Compound; Method; Os-P distance to the leaving ligand in the reactant [Å]; Total Wiberg-Mayer bond order to the leaving ligand; Relaxed force constant of the bond that breaks [N/m]; Bader charge on the leaving ligand in the reactant [e]; Electronic dissociation energy to unrelaxed fragments [kJ/mol]
gas-phase reaction Os(PF3)5 → Os(PF3)4 + PF3; PBE0-D3(BJ); 2.250; 0.72; 252; 0.07; 293